Computed values

According to r2SCAN+rVV10, initially bare bixbyite Y2O3(111), after adsorbing 3.1 HF per nm² (1.94 nm² cell) (remark: from a provisional projection) has a mean ICOHP of the intact O–Y back bonds before modification, for surface O bonded to 1 H of the added atoms of -4.45 eV and an average O-Y back-bond ICOHP after surface modification (unbroken bonds, surface O with 1 added H) of -2.50 eV.